First-principles data

| crystal | system | theory | remark | result |
|---|---|---|---|---|
| the reaction SiF* → F* + Si* on Si-terminated PtSi(011) (axes b < a < c) | - | harmonic transition-state theory on RPBE//rev-vdW-DF2 | - | log10 of the forward rate constant in s⁻¹ at 200 °C 3.7; log10 of the forward rate constant in s⁻¹ at 300 °C 5.3; log10 of the forward rate constant in s⁻¹ at 400 °C 6.4; log₁₀(k_−1/s⁻¹), reverse step, per site with θ = 1 for each reacting adsorbate, T = 300 °C 1.8 |
| Ru(PF2)(PF3)2(ads) → Ru(PF2)(PF3)(ads) + PF3(ads) on Ru(0001) | - | harmonic transition-state theory on optB88-vdW//rev-vdW-DF2 | the same calculation in rev-vdW-DF2 missed its lab check on barriers; an earlier saddle may be higher | log10 of the forward rate constant in s⁻¹ at 200 °C 8.6; log10 of the forward rate constant in s⁻¹ at 300 °C 9.3; log10 of the forward rate constant in s⁻¹ at 400 °C 9.8; log₁₀(k_−1/s⁻¹), reverse step, per site with θ = 1 for each reacting adsorbate, T = 300 °C 7.5 |
| conversion of the ring species cyclo[CH2CH2CH2CH2CH]* to cyclo[CH2CH2CH2CHCH]* with release of H* onto Co(0001) | - | harmonic transition-state theory on RPBE//rev-vdW-DF2 | - | log10 of the forward rate constant in s⁻¹ at 200 °C 11.6; log10 of the forward rate constant in s⁻¹ at 300 °C 11.9; log10 of the forward rate constant in s⁻¹ at 400 °C 12.1; log₁₀(k_−1/s⁻¹), reverse step, per site with θ = 1 for each reacting adsorbate, T = 300 °C 8.5 |
| Al(CH3)2F(ads) → Al(CH3)F(ads) + CH3(ads) on Mo(111) | - | harmonic transition-state theory on rev-vdW-DF2 | this method missed its lab check on barriers; the saddle has no imaginary mode on a rigid slab | log10 of the forward rate constant in s⁻¹ at 200 °C 7.5; log10 of the forward rate constant in s⁻¹ at 300 °C 8.4; log10 of the forward rate constant in s⁻¹ at 400 °C 9.0; log₁₀(k_−1/s⁻¹), reverse step, per site with θ = 1 for each reacting adsorbate, T = 300 °C 9.2; log10 of the reaction probability per gas-surface collision at 300 °C 0.0 |
| BH3(ads) → BH2(ads) + H(ads) on Ir(111) at a F precoverage of 7.8 nm⁻² | slab cell with a surface area of 1.03 nm² | harmonic transition-state theory on r2SCAN+rVV10//rev-vdW-DF2 | the same calculation in rev-vdW-DF2 missed its lab check on clean surfaces' barriers; no saddle was found on the path | log10 of the forward rate constant in s⁻¹ at 200 °C 10.9; log10 of the forward rate constant in s⁻¹ at 300 °C 11.5; log10 of the forward rate constant in s⁻¹ at 400 °C 11.9; log₁₀(k_−1/s⁻¹), reverse step, per site with θ = 1 for each reacting adsorbate, T = 300 °C 12.5 |
| surface reaction AlCl3(ads) + CoCl2(ads) → AlCl4(ads) + CoCl(ads) on Al/Co-terminated CoAl(110) | - | harmonic transition-state theory on r2SCAN+rVV10//rev-vdW-DF2 | the same calculation in rev-vdW-DF2 missed its lab check on barriers; the energy of spin polarization is rev-vdW-DF2's; may be too high, as its change with spin is borrowed; only an estimate, as no saddle converged; the slab's lower magnetic state isn't used | 200 °C forward rate constant per site at unit coverages, log10(k/s⁻¹) 0.0; 300 °C forward rate constant per site at unit coverages, log10(k/s⁻¹) 2.1; 400 °C forward rate constant per site at unit coverages, log10(k/s⁻¹) 3.6 |
| CHF2(a) → CF2(a) + H(a) on the Rh(111) facet | - | harmonic transition-state theory on RPBE//rev-vdW-DF2 | - | log10 of the forward rate constant in s⁻¹ at 200 °C 8.0; log10 of the forward rate constant in s⁻¹ at 300 °C 8.7; log10 of the forward rate constant in s⁻¹ at 400 °C 9.2; log₁₀(k_−1/s⁻¹), reverse step, per site with θ = 1 for each reacting adsorbate, T = 300 °C 6.3 |
| cleavage of a bond to I in SiI2N(C(CH3)(NCH3))(CH3)* forming SiIN(C(CH3)(NCH3))(CH3)* and I* on NiSi(111) terminated by a mixed Ni/Si layer | - | harmonic transition-state theory on rev-vdW-DF2 | this method missed its lab check on barriers | log10 of the forward rate constant in s⁻¹ at 200 °C 11.2; log10 of the forward rate constant in s⁻¹ at 300 °C 11.4; log10 of the forward rate constant in s⁻¹ at 400 °C 11.6; log₁₀(k_−1/s⁻¹), reverse step, per site with θ = 1 for each reacting adsorbate, T = 300 °C 7.2 |